Calculations on cadmium metavanadate (space group Fm-3m) (at p = 10 GPa) with GGA-PBEsol (remark: doubtful: the gap is so narrow that the bands may be crossed or inverted) yield a theoretical smallest direct gap of 0.060 eV. Calculations on ordered In0.6Ga0.4P (space group I-4m2) (uniaxial strain ∥ [100]: +1.2%) with HSE03 yield a theoretical smallest direct gap of 1.308 eV.